a-In–Ga–Zn–O with cation ratio In:Ga:Zn = 5:1:6, Zn atom (bonded to 4 O; 3.90 Å from the defect) at an O vacancy with one H 3.3 Å away (charge -1; as H on metal; the missing O was bonded to 2 In and 2 Zn; the metals nearest to the vacant site are In at 1.6 Å, Zn at 1.8 Å, Zn at 2.0 Å, Zn at 2.3 Å and Zn at 3.6 Å) by LAK on r²SCAN geometries (remark: such values missed their lab check; a learned potential made the glass; it may ionize in a larger cell; metals trap two of the electrons, and in HSE06 such forms are almost never as stable as charge +1) → ⁶⁷Zn C_Q -17.4 MHz